First-principles data

compound, method, remark, Ir-F distance (reacting bond in the first reactant) [Å], Ir-F Mayer bond order (reacting bond in the first reactant), Hirshfeld charge on the Ir in the first reactant [e]
ligand redistribution IrH₃F₃(g) + AlH₃(g) → IrH₄F₂(g) + AlH₂F(g), ωB97X-D3(BJ), "a species has a lower, rearranged form; a species is a high-lying quartet, not what would really form", 1.91, 0.81, 0.54